{"compound": "hydrated C6H7N3O2²⁻ ion in solution", "system": "singlet; ligand, in any protonation state: L-histidinate", "method": "ωB97M-V/SMD//B3LYP-D4 with no outer waters", "IAO charge on the most negative donor atom [e]": -0.79, "IAO charge on the most positive H [e]": 0.288}
{"compound": "Pca2_1 Hf0.5Zr0.5O2(001) ferroelectric capacitor with Si-terminated CoSi2(001) electrodes under short-circuit boundary conditions", "system": "12 cation planes thick, ordered alloy, fluorite-type CoSi2 strained to fit the film, abrupt single-domain model, polarization counted from cubic fluorite, at the interface that the polarization points toward", "method": "r2SCAN+rVV10", "remark": "not checked against measurements; the electrode is strained by up to 5.1%", "N_contacts/A for O(film)–Si(electrode) [per nm²]": 7.6, "min. contact length (film O to electrode Si) [Å]": 1.73, "average O(film)–Si(electrode) contact distance [Å]": 1.73, "N_contacts/A for Hf(film)–Si(electrode) [per nm²]": 15.1, "min. contact length (film Hf to electrode Si) [Å]": 2.82, "average Hf(film)–Si(electrode) contact distance [Å]": 2.96}
{"compound": "InGaZnO4 in the amorphous phase", "system": "O atom (bonded to 2 Ga and 2 Zn; 3.62 Å from the defect) at interstitial H (charge -1; as H on metal; nearest metals Zn at 1.7 Å, In at 2.1 Å, Zn at 2.9 Å, Ga at 3.0 Å and In at 3.2 Å)", "method": "r2SCAN", "remark": "not checked against measurements; a learned potential made the glass; usually not the lowest form at this charge; includes a lasting rearrangement of the glass; without the cell's charged background, about 0.2 eV higher per unit of positive charge; with the core hole its sign may differ", "initial-state O 1s binding energy relative to the average for oxygen in the defect-free film [eV]": 0.05, "initial-state contribution to the O 1s binding energy shift, referenced to the same atom with no defect present [eV]": 0.12}
{"compound": "interstitial H near the interface of SiO2 on Si0.75Ge0.25(001) strained to Si", "system": "8.3 Å into the Si0.75Ge0.25 from interface 1, bonded to 1 Ge + 1 Si at charge +1, bonded to 1 Si at charge -1, Fermi level at the VBM of Si0.75Ge0.25, against H2 molecules", "method": "r2SCAN", "remark": "one site in one model; not checked against measurements", "E^f (q = +1) [eV]": 1.29, "E^f (q = 0) [eV]": 1.74, "E^f (q = -1) [eV]": 1.78}